Calculated properties

We ran PBE on KBa4Bi3O in I4/mcm, no. 140 and found that its incompressibility is 23 GPa.
We ran PBE on Ni6AlSn2 in P-62m, no. 189 and found that its incompressibility is 142 GPa.
When Cu2HgBr4 in I-42m, no. 121 is calculated with PBEsol, the incompressibility is 19 GPa.
We ran PET-OMat-S+D3(BJ) (machine-learned potential) on Mg5SeTe4 in I-4, no. 82 and found that its incompressibility is 39 GPa.
We ran PET-MAD-S 1.6 (machine-learned potential) on Mg2Cd2HgSe5 in P3m1, no. 156 and found that its incompressibility is 48 GPa.
We ran MACE-MPA-0 (machine-learned potential) on TiWO5 in Pmn21, no. 31 and found that its incompressibility is 146 GPa.
When AlBP2 in R3m, no. 160 is calculated with SevenNet-l3i5 (machine-learned potential), the incompressibility is 101 GPa.
We ran LDA on GaBP2 in P-4m2 and found that its incompressibility is 124 GPa.